First-principles data

Compound & Space group & Method & Crystal cohesive energy [eV/atom] \\
\hline
alpha-Bi2O2(SeO3) & Aem2 & r²SCAN & 3.86 \\